Computed values

PET-OMat-S (machine-learned potential) gives stannite-type Cu2ZnSiTe4 a V/N of 27.3 Å3/atom.
LDA gives the Ir-Ag-Cu compound IrAgCu2 (space group Pmm2) a V/N of 13.2 Å3/atom.